First-principles data

crystal & space group & system & method & remark & maximum zone-center phonon frequency (no LO-TO splitting) [cm⁻¹] \\
\hline
Hg3Te2Cl2 & I213 & - & r2SCAN+D3(BJ) & without LO-TO splitting & 185 \\
As4Se3 & R-3m & at p = 1.5 GPa & vdW-DF3-opt1 & without LO-TO splitting & 263 \\
ordered Mg0.5Hg0.5O & R-3m & - & PBEsol+D3(BJ) & without LO-TO splitting & 671 \\
Be3MgSeTe3 & R3m & uniaxially strained by -2.4% along [0001], zero transverse strain & DFT-HSE06 & without LO-TO splitting & 563 \\
MoAs & P63/mmc & - & HISS & without LO-TO splitting & 340 \\
As2Se3 & P-3m1 & +2.4% isotropic strain within the (0001) plane & rev-vdW-DF2 & without LO-TO splitting & 234 \\
Sn2PbSiO8 & C2/m & - & PET-MAD-S 1.6 (machine-learned potential) & without LO-TO splitting & 784 \\
TaMnCoAl & F-43m & at p = 3 GPa & DFT-r2SCAN & without LO-TO splitting & 351 \\